Computed values

Compound, Case, Theory, Remark, Result
cluster of 4 tungsten atoms on the (101) face of α-cristobalite SiO2 bearing 4.9 silicon-bound CH3 groups per square nanometer, "lowest form found, unreacted with the surface", HSE06+D3(BJ)//r2SCAN+rVV10, the same calculation in r2SCAN+rVV10 missed its lab check; rests on an intact structure that is metastable against reacting with the surface, energy gain per atom on clustering of isolated adatoms (positive if clustering is favourable) 3.02 eV
adsorbed Pt cluster of size n = 2 on Si(111) whose top Si atoms each carry one H, "lowest form found, including any reaction with the surface", HSE06+D3(BJ)//r2SCAN+rVV10, "the same calculation in r2SCAN+rVV10 missed its lab check; it reacts with the surface, and a lower structure may well be missing", energy gain per atom on clustering of isolated adatoms (positive if clustering is favourable) 0.31 eV; E_b = (E_slab + n E_atom − E_cluster/slab)/n 4.60 eV
clean TiN(100) surface with an adsorbed Sn_5 cluster, "lowest form found, unreacted with the surface", GGA-PBEsol, "the same calculation in r2SCAN+rVV10 missed its lab check; a larger cell may hold a lower, longer shape", energy gain per atom on clustering of isolated adatoms (positive if clustering is favourable) 0.32 eV; dissociation energy for loss of one atom as an isolated adatom 0.24 eV; ΔE of fission into supported clusters of size 3 and 2 0.23 eV